First-principles data

DFT-PBEsol gives chlorine diffusion in bulk face-centered cubic silver (remark: the same calculation in r2SCAN missed its lab check) an energy of substitutional Cl relative to the lowest-energy Cl configuration there of 0.00 eV, an energy of the Cl_Ag–v_Ag pair above the most favourable Cl configuration there of 0.57 eV and an energy of the Cl interstitial/interstitialcy relative to the lowest-energy Cl configuration there of 2.28 eV. DFT (r2SCAN) predicts that Cl diffusion along the coincidence interface of Cu(111) with Ta-terminated rock-salt TaN(111) (matched at 13:9 surface cells, rotated by 13.9°, TaN strained by -2.3% and -2.3%) (remark: this method missed its lab check; an idealized interface) has an energy of substitutional Cl relative to the lowest-energy Cl configuration there of 0.54 eV and an energy of the Cl_Cu–v_Cu pair above the most favourable Cl configuration there of 0.00 eV.